First-principles data

r2SCAN+rVV10 run on Cu3AsS4 (P-43m) finished: density of states within about 0.4 eV of the Fermi level = 0.340 states/eV per atom
r2SCAN+SOC run on WPt14Pd (P4/mmm), neutral Pt vacancy (site 4 of 5), 32-atom cell finished: density of states within about 0.4 eV of the Fermi level = 1.050 states/eV per atom